Computed values

CdI2-type TiTe$_2$, structure optimized with r2SCAN | r2SCAN+SOC (remark: without dispersion, so weakly bound layers or chains may lie too far apart; the lattice has imaginary phonons at 295 K in one or more functionals) | specific Sharvin conductance, (0001) plane 0.0963 ×10¹⁵ S/m² | specific Sharvin conductance, (10-10) plane 0.249 ×10¹⁵ S/m² | specific Sharvin conductance, (11-20) plane 0.256 ×10¹⁵ S/m² | specific Sharvin conductance, (10-11) plane 0.231 ×10¹⁵ S/m²
hydroxyl-terminated α-Al$_2$O$_3$(0001) at a bridging OH coverage of 15.3 nm⁻², N atom (in C4H12N2Zr; bonded to 2 C and Zr; accepting an H bond from O; one of 2 alike) of the adsorbed product of the step O-H* + O-Zr(NMe2)3* → (O)2Zr(NMe2)2* + HNMe2 (earlier: Zr(NMe2)4 binds at O-H and loses NMe2 as HNMe2), surface coverage 0.73 nm⁻² | r2SCAN ΔSCF on r2SCAN+rVV10 geometries (remark: its lab check passed, but had no case like this; the product may have lower forms) | E$_B$(N 1s) (adsorbate-free surface E$_{vac}$ = 0, calibrated to one experimental line) 401.58 eV
amorphous In-Ga-Zn oxide (In:Ga:Zn = 5:1:3), In atom (bonded to 6 O; 3.58 Å from the defect) at an O vacancy (charge 0; the missing O was bonded to 2 In, 1 Ga and 1 Zn; nearest metals Ga at 1.8 Å, In at 2.1 Å, In at 2.1 Å, Zn at 2.5 Å and Ga at 3.5 Å) | HSE06 on r2SCAN geometries (remark: such values missed their lab check, which had only other elements; a learned potential made the glass; the sign means little, as η is near 1) | C_Q (e²qQ/h) of ¹¹⁵In -77 MHz
SiH2Cl adsorbed on Mo(111) | RPBE//rev-vdW-DF2 (remark: the same calculation in rev-vdW-DF2 missed its lab check) | formation energy (gas-phase references: SiH$_4$, HCl, H$_2$) -2.86 eV
two-atom system of uncharged Ar and La in free space, lowest state identified, atoms colliding head-on, vs. initial relative kinetic energy | scalar-relativistic ωB97M-V (remark: not checked against measurements) | minimum approach distance at an energy of 1 eV 2.466 Å | minimum approach distance at an energy of 3 eV 2.174 Å | minimum approach distance at an energy of 10 eV 1.827 Å | minimum approach distance at an energy of 30 eV 1.501 Å | minimum approach distance at an energy of 100 eV 1.158 Å | minimum approach distance at an energy of 300 eV 0.864 Å
first transition state in the aqueous oxidation of the Si-Si bond of Si(SiH3)2F-SiH3 (a cluster model of silicon) by peracetic acid, 3 further explicit waters, etchant at 1 mol/L, multistep oxidation; at this point: Si-O forms and 2 H transfers | B3LYP-D4/C-PCM | Si–Si(leaving group) distance 2.363 Å | unsigned wavenumber of the imaginary mode 511 cm^-1 | silicon–oxygen separation along the forming bond 1.983 Å | entering group–reaction centre–leaving group angle 82 degrees
amorphous InGaZnO$_4$ with a low mass density of 4.75 g cm⁻³, In atom (bonded to 5 O; 4.00 Å from the defect) at interstitial H (charge -1; as a hydroxyl; nearest metals Zn at 2.4 Å, In at 2.6 Å, In at 2.6 Å, In at 2.9 Å and Zn at 3.2 Å) | HSE06 on r2SCAN geometries (remark: such values missed their lab check, which had only other elements; a learned potential made the glass; it may ionize in a larger cell; metals trap two of the electrons, and in HSE06 such forms are almost never as stable as charge +1) | C_Q (e²qQ/h) of ¹¹⁵In 159 MHz
Ni in place of one Si atom 2.7 Å below the Si-terminated IrSi(011) surface, axes b < a < c | rev-vdW-DF2 | perpendicular height of nickel measured from the outermost atoms of the clean surface -2.64 Å | off-site displacement of Ni 0.04 Å | Ni–Ir NN distance 2.43 Å | Ni–Si NN distance 2.68 Å | AIM atomic charge q_Ni 0.21 e | maximum host-atom displacement 0.15 Å
amorphous SiO$_2$ slab bearing 4.1 OH per square nanometer of surface, band of the O-H stretch of hydrogen-bonded OH bonded to Si (the lower in wavenumber of 2 such; one mode per cell) at the reacting site before the step O-H* + SiMe2(NMe2)2 → O-SiMe(NMe2)2* + CH4, in-plane cell area of 1.5 nm² | rev-vdW-DF2 (remark: such values missed their lab check in r2SCAN+rVV10; one small patch, and a learned potential made the glass) | harmonic wavenumber 3288 cm^-1
bulk YF3 (Pnma), etch reaction YF3(s) + C2H6(g) → YF2(C2H5)(g) + HF(g) | ωB97M-V//r2SCAN+rVV10 (remark: only r2SCAN+rVV10 has a lab check's verdict) | net reaction energy per atom removed 7.52 eV
oxidation of the Ge–Ge bond in the germanium cluster model GeH$_2$F–GeH$_3$ by peracetic acid in aqueous solution, stepwise oxidation mechanism, 3 additional explicit waters, etchant concentration 1 mol/L | LC-ωPBE-D3(BJ)/SMD//B3LYP-D4 (remark: this method missed its lab check; ωB97M-V's barriers for Ge and SiGe are far above those from measured etch rates) | effective activation Gibbs energy at 25 °C (maximum rise above the lowest preceding minimum, reactants included) 147.5 kJ mol⁻¹ | log₁₀(k$_{TST}$/s⁻¹) per bond (25 °C, [etchant] = 1 M) -13.0
a free-standing (101) film of 6 cation layers cut from polar orthorhombic (Pmn21) HfO2, indexed on a 3.4 × 5.1 × 3.8 Å cell, with 1 × (OH⁻ added on the positive face and H⁺ added on the negative face) per 26 Å² cell, faces named by its polarization as cut | HSE06 on r2SCAN+rVV10 geometries (remark: not checked against measurements; the film left that phase as it relaxed, and what it became depends on the search; rough, as the bare film leaves this phase) | ΔE$_{rxn}$ per pair of charges added to the faces (clean-slab reference, H$_2$O consumed, exothermic if negative) 0.509 eV
vapor-phase ligand metathesis of SnCl$_4$ with Si$_2$H$_6$ giving SnHCl$_3$ and SiH$_3$SiH$_2$Cl | transition-state theory with Eckart tunneling on ωB97M-V//ωB97X-D3(BJ) (remark: not checked against measurements) | base-10 logarithm of the high-pressure-limit probability of reaction per collision at 100 °C -22.6 | base-10 logarithm of the high-pressure-limit probability of reaction per collision at 200 °C -18.8 | base-10 logarithm of the high-pressure-limit probability of reaction per collision at 300 °C -16.3 | base-10 logarithm of the high-pressure-limit probability of reaction per collision at 400 °C -14.5
an O vacancy near the interface of amorphous HfO2 on amorphous In3GaZn2O8, 5.5 Å into the amorphous HfO2 from interface 2, at a site bonded to 3 Hf, Fermi level at the VBM of amorphous In3GaZn2O8, against O2 molecules | HISS (remark: one site in one model; not checked against measurements) | E^f (q = 0) 6.71 eV
perovskite polymorph of SrSnO$_3$, -3% biaxially strained (001) film, I4/mcm structure, pseudo-cubic axes a ≤ b, single-domain fixed-strain response at 0 K | DFT (LDA) (remark: not checked against measurements) | out-of-plane dielectric constant between fields of ±1 MV/cm 16.6 | P$_{ind}$ normal to the film (E = 1 MV/cm) 1.38 μC cm⁻² | out-of-plane W$_{st}$ at 1 MV/cm 0.69 J/cm³
P on W's site in amorphous WN, mean over sites | RPBE on r2SCAN geometries (remark: not checked against measurements; a learned potential made the glass; some hops don't start from their lowest state; only 2 sites gave a value; sites were chosen for an easy hop of the host's atom) | binding energy of the solute–V_W pair at neighbouring sites (positive = bound) -0.02 eV | activation energy of the vacancy hop relative to that of W itself (difference in barriers minus vacancy binding) -0.91 eV
gas-phase dissociative ionization e⁻ + IrMeF3 → IrF3⁺ + CH3 + 2 e⁻ | ωB97M-V//ωB97X-D3(BJ) (remark: not checked against measurements; includes a large, rough spin-orbit shift; a ground state's spin is unsure) | reaction threshold energy from thermochemistry at 0 K 12.93 eV
thermal ALD of RhAl on Al/Rh-terminated RhAl(110) from Rh(C2H4)2Cp, then AlCl3, then H2, doses: 10 Pa for 2 s then 100 Pa for 10 s then 100 Pa for 10 s, with 5 s purges | a mean-field microkinetic model on RPBE//rev-vdW-DF2 (worse than guessing on published processes) (remark: this model missed its lab check; the model has no sink for the precursor's carbon, so any that stays limits growth; no growth of RhAl; that may be false, as this functional puts deposition too far uphill) | net Al loading per cycle at T = 400 °C 0.00 atoms/nm² | net Rh loading per cycle at T = 400 °C 0.00 atoms/nm²
organosilicate glass (SiCOH) with CH3/Si = 2/3 (Si$_{27}$C$_{18}$O$_{45}$H$_{54}$ model), reaction Si-CH3 + H2S → Si-SH + CH4 of one molecule with one Si-CH3 bond, for one representative 1.85 Å Si–C bond, attacked Si coordinated by 3 O and 1 C, leaving C by 3 H and 1 Si, at 108°, 112° and 113° to the breaking bond | rev-vdW-DF2 on r2SCAN+rVV10 geometries (remark: not checked against measurements; the glass is a bond-switching model) | ΔE(free molecule + empty glass → pre-reaction complex) -0.26 eV
a-Si$_3$N$_4$ with 4.3 NH$_2$/nm² and 4.3 NH/nm², etch step (*N)SiF3 + H2O(g) → *NH + SiF3(OH)(g) (H2O breaking the last Si-N back bond; once the site has reacted with 2 HF; the site also has a dative bond to *NH2), Si site with initial bond lengths Si–F 1.61, 1.61 and 1.63 Å, Si–N 1.73 and 2.15 Å, cleavage of the 1.73 Å bond, 1.16 nm² surface cell | HSE06-D3(BJ)//r2SCAN+rVV10 with a CCSD(T) cluster correction (remark: not checked against measurements; its edge-sharing tetrahedra may be unusually reactive; one patch of a glass that a learned potential made; one site of one small amorphous model; the surface is metastable, as it has a lower form) | E(separated products) − E(separated reactants) -0.15 eV | E(adsorbed products) − E(separated reactants) -0.80 eV | E$_{des}$ of the gaseous product 0.65 eV
oxygen interstitial (O_i) in a-In-Ga-Zn-O with In:Ga:Zn = 3:1:1, site that at defect charge 0 hosts a peroxo group, with three O–In bonds of 2.26, 2.29 and 2.31 Å from one O and two of 2.27 and 2.28 Å from the other | DFT-r2SCAN (remark: a learned potential made the glass; not checked against measurements, and a related check on crystals missed; a single hole may be bound too weakly; one site in one model) | effective Hubbard correlation energy U of the defect -0.16 eV
gas-phase reaction Al(CH3CH(CH3)O)I2 → Al(CH3CHO)I2 + CH3 | RPBE//PBE0-D3(BJ) (remark: not checked against measurements) | molar reaction enthalpy at 298 K 312.1 kJ mol⁻¹
two-atom system of uncharged O and Rb in free space, lowest state identified, atoms colliding head-on, vs. initial relative kinetic energy | scalar-relativistic PBE0 (remark: not checked against measurements) | minimum approach distance at an energy of 1 eV 1.567 Å | minimum approach distance at an energy of 3 eV 1.465 Å | minimum approach distance at an energy of 10 eV 1.273 Å | minimum approach distance at an energy of 30 eV 1.069 Å | minimum approach distance at an energy of 100 eV 0.846 Å | minimum approach distance at an energy of 300 eV 0.639 Å
zinc-blende SiC, Si self-interstitial, ground-state configuration in each charge state | DFT-HSE06 (remark: not checked against measurements) | Ω$_{rel}$ for q = +3 with E$_F$ at the valence-band maximum 8.7 Å³ | relaxation volume for q = +3, E$_F$ at the CBM 7.5 Å³ | strain derivative of the defect formation energy, dE_f/dε, for biaxial tension in the (001) plane, q = +3, E$_F$ at the VBM -168 meV/% | strain derivative of the defect formation energy for uniaxial stress along [110] (tensile strain positive), charge state +3, E$_F$ at the VBM, minimum over defect orientations -93 meV/% | max. dE_f/dε over orientations (uniaxial stress ∥ [110], tensile ε > 0, q = +3, E$_F$ = E$_{VBM}$) -84 meV/%